First-principles data

Q: What does PET-OMat corrected by r2SCAN+U give for Co3As2O8 [P2_1/c] (temperature: 1200)?
A: The difference between the largest and the smallest expansion along the cell's axes, from 300 K to 1200 K, in dynamics under a potential corrected by DFT is 3.7 10⁻⁶/K and the size of the mean linear thermal expansion from 300 to 1200 K is 13.7 10⁻⁶/K.